[evGW0@r2SCAN] In₄Al₄PNAs₆ in No. 121: computed band gap = 1.04 eV
[HSE12s] PtCoGe in No. 156, (11-20) surface plane, 8.1 Å thick (remark: doubtful): work function = 4.94 eV
[DFT (r2SCAN)] NbSn2 in I4/mcm: bulk modulus = 103 GPa
[DFT (r2SCAN)] CaLa₂Ag₆ in No. 191: lattice constant a = 8.255 Å, lattice constant c = 3.731 Å, density = 7.279 g/cm³, mean distance to the nearest neighbour = 2.933 Å, mean distance from Ag to its 3 nearest neighbours = 2.752 Å
[optPBE-vdW] ScAgSe2 in P212121, (100) surface, 9.9 Å film (remark: doubtful: it includes the strain energy of another functional's geometry): surface energy = 0.60 J/m2
[DFT (r2SCAN)] AgZn₃GaS₅ in No. 1, In replacing Zn (InZn) (site 4 of 6), 1 of 12 replaced: computed widest gap near the Fermi level = 1.463 eV, computed gap between filled and empty levels = 0.000 eV
[DFT (LDA)] VW₂ in No. 139, (001) surface plane, 9.2 Å thick: computed band gap = 0.00 eV
[DFT (r2SCAN)] FeCoNi₄S₈ in No. 119, neutral S-on-Ni antisite (SNi), supercell size: 28 atoms: mean outward shift of the defect site's first shell of neighbours = 0.080 Å, largest shift of a host atom = 0.089 Å
[DFT (PBEsol)] MnFeHfSi₂ in No. 119, (100) surface plane, 7.4 Å thick: net magnetic moment = 0.58 μB/atom
[hybrid DFT (HSE06)] URh₂Ge₂ in No. 129, (100) surface plane, 6.2 Å thick (remark: not the ground state): work function = 3.99 eV
[OFR2] IrPt₈ in No. 139: computed band gap = 0.00 eV
[hybrid DFT (HSE06)] GeSiCSn in No. 25, (010) surface plane, 9.4 Å thick: work function = 4.49 eV
[hybrid DFT (HSE06)] Sr₂BeP₂ in No. 36, (100) surface plane, 3.9 Å thick (remark: doubtful: it includes the strain energy of another functional's geometry): surface energy = 0.62 J/m2
[r2SCAN+rVV10] IrRhNi₂ in No. 119: density of states within about 0.4 eV of the Fermi level = 1.253 states/eV per atom
[r2SCAN+SOC] TiRu₂Ge in No. 225: volume = 13.8 Å³/atom
[hybrid DFT (HSE06)] Ag₂HgGeTe₄ in No. 82, Al replacing Hg (AlHg), 1 of 4 replaced (remark: doubtful: it includes the strain energy of another functional's geometry): substitution energy = -0.10 eV
[PET-OMat-S (machine-learned potential)] KMgTlSiTe₄ in No. 23, P replacing Te (PTe), 1 of 16 replaced: substitution energy = 1.25 eV
[DFT (r2SCAN)] PbSe₂ in No. 140, vanadium replacing Pb, doped with 12.5% vanadium: net spin moment of the cell = 3 μB, largest spin moment on one atom = 2.557 μB
[DFT (r2SCAN)] CsAlSe2 in C2/c: mean electron effective mass = 0.29 m_e
[r2SCAN+D3(BJ)-ATM] SrIn2SnO6 in R3, Ba substituting for Sr, 1 in 4 (remark: doubtful: it includes the strain energy of another functional's geometry): substitution energy = 0.61 eV
[DFT (PBEsol)] Nb₄VIr₅ in No. 123, (110) surface plane, 4.0 Å thick (remark: doubtful): density of states within about 0.2 eV of the Fermi level = 1.177 states/eV per atom
[DFT (LDA)] W₃Mo₃Ni₂ in No. 99, neutral Ni-on-Mo antisite (NiMo) (next to 6 Mo, 4 Ni and 2 W), 32-atom supercell, referenced to the pure elements (remark: doubtful: it includes the strain energy of another functional's geometry): formation energy = 0.06 eV
[sX-LDA] BeZn₄S₅ in No. 119, (100) surface plane, 7.4 Å thick: computed smallest direct gap = 3.601 eV
[PBEsol+SOC] Ta₂O₅ in No. 65, Gd replacing Ta (GdTa), 1 of 12 replaced: net spin moment of the cell = 4.958 μB, largest spin moment on one atom = 6.672 μB, largest orbital moment on one atom, in size = 0.024 μB